Simulation summary

Compound & Case & Theory & Remark & Result \\
\hline
a shorted capacitor of polar (Pca21) ZrO2 (001) between Ti-ended TiN(111) electrodes & 8 cation planes thick, rock-salt TiN strained to fit the film, abrupt single-domain model, polarization counted from cubic fluorite, with 1/2 N added for each outermost cation at its top interface, at the top electrode & PBEsol on r²SCAN+rVV10 geometries & the same calculation in r2SCAN+rVV10 missed its lab check; a band edge is near the Fermi level in r2SCAN+rVV10, so carriers may spill into the film; electrons in the film probably pin an interface's barrier; includes any change in the interface's bonding & change in the electron barrier on polarization switching (pointing away from the electrode minus toward it) 0.38 eV \\
ferroelectric o-phase (Pca21) Hf₀.₅Zr₀.₅O₂ (001) layer between two grounded Mo (110) contacts & 8 cation planes thick, ordered alloy, bcc Mo strained to fit the film, abrupt single-domain model, polarization counted from cubic fluorite, with 1/2 N added for each outermost cation at its top interface, at the top electrode & r²SCAN+rVV10 & this method missed its lab check; includes any change in the interface's bonding & change in the electron barrier on polarization switching (pointing away from the electrode minus toward it) -0.27 eV; effective screening length -0.021 Å \\